Simulation summary

compound	symmetry	case	theory	result
VWB$_{2}$	Amm2, no. 38	10 GPa	PBEsol+DMFT	largest screened d-shell local moment in the paramagnetic phase 0.123 μ_B; largest instantaneous d-shell magnetic moment 1.745 μ_B; quasiparticle mass renormalization 1.112
IrRh$_{3}$	Pm$\bar{3}$m, no. 221	-	PBEsol+DMFT	largest screened d-shell local moment in the paramagnetic phase 0.118 μ_B; largest instantaneous d-shell magnetic moment 1.308 μ_B; quasiparticle mass renormalization 1.148
Nb$_{2}$Al	Fmmm, no. 69	-	PBEsol+DMFT	largest screened d-shell local moment in the paramagnetic phase 0.038 μ_B; largest instantaneous d-shell magnetic moment 1.732 μ_B; quasiparticle mass renormalization 1.102
YCrF$_{6}$	Fm$\bar{3}$m, no. 225	-	PBEsol+DMFT	largest screened d-shell local moment in the paramagnetic phase 2.932 μ_B; largest instantaneous d-shell magnetic moment 3.015 μ_B